Computed values

crystal & space group & case & functional & remark & result \\
\hline
lanthanum yttrium scandium selenide La₃Y₃ScSe₈ & R3̄m & neutral Se vacancy (VSe) (5-fold site), 30 atoms per supercell & DFT-HSE06 & - & density of states within about 0.4 eV of the Fermi level 0.383 states/eV per atom \\
zirconium nickel silicide ZrNiSi₂ & Cmcm & (100) facet, film thickness 9.2 Å & SG4 & - & density of states within about 0.2 eV of the Fermi level 0.471 states/eV per atom \\
barium scandium gold telluride BaScAuTe₃ & P2₁/m & (001) facet, film thickness 9.6 Å & DFT-HSE06 & - & mean distance to the nearest neighbour 2.917 Å; distance between the film's outermost nuclei 7.346 Å; shortest distance between two atoms 2.749 Å \\
MgScIrPt intermetallic & P4mm & Zn incorporated on the Mg sublattice (ZnMg), 1 of 8 replaced & DFT-r2SCAN & - & lattice constant a 3.227 Å; lattice constant c 6.132 Å; mean distance from the doped site to its 14 nearest neighbours 2.905 Å; change in volume per atom -0.580 % \\
beta-silver tetraiodomercurate & - & neutral Hg vacancy (VHg), 35 atoms per supercell & DFT-r2SCAN & - & mean outward shift of the defect site's first shell of neighbours -0.231 Å; largest shift of a host atom 0.234 Å \\
magnesium nickel indium germanide Mg₃NiIn₃Ge₂ & P6̄2m & (101̄0) facet, film thickness 18.8 Å & OFR2 & doubtful: it includes the strain energy of another functional's geometry & surface energy 0.65 J/m² \\
calcium niobium boride CaNbB₄ & - & slab model of the (112̄0) surface, ~8 Å thick & HISS & - & density of states within about 0.2 eV of the Fermi level 0.294 states/eV per atom \\
Co3Cu2Al8 & Cmmm & - & DFT (LDA) & - & density of states within about 0.4 eV of the Fermi level 0.384 states/eV per atom \\
strontium lanthanum telluride SrLa₄Te₅ & I4/mmm & (100) facet, film thickness 4.5 Å & HSEsol & doubtful: it includes the strain energy of another functional's geometry & surface energy 0.76 J/m² \\
titanium rhodium carbide Ti₂RhC & R3̄m & (112̄0) facet, film thickness 7.4 Å & AM05 & doubtful: it includes the strain energy of another functional's geometry & surface energy 2.67 J/m² \\
lanthanum platinum germanide LaPtGe₂ & P2₁/m & neutral Pt vacancy (VPt), 32 atoms per supercell & DFT-PBEsol & - & density of states within about 0.4 eV of the Fermi level 0.425 states/eV per atom \\
strontium gold antimonide Sr₂Au₂Sb & P4/mbm & - & DFT-PBEsol & - & elastic Debye temperature 176.7 K \\
(110)-oriented InGeI₃ surface & Cmcm & film thickness 16.5 Å & DFT-HSE06 & - & ionization potential 6.03 eV \\
(101̄0)-oriented Sc₂GeSe surface & R3̄m & film thickness 4.4 Å & BEEF-vdW & - & computed band gap 0.00 eV \\
Co₄NiCu intermetallic & P3m1 & (112̄0) facet, film thickness 4.9 Å & DFT-r2SCAN & - & computed band gap 0.00 eV \\
Ag2F5 & P-1 & Cd substituting for Ag (site 3 of 4), 1 in 8 & DFT-r2SCAN & - & density of states within about 0.4 eV of the Fermi level 0.219 states/eV per atom \\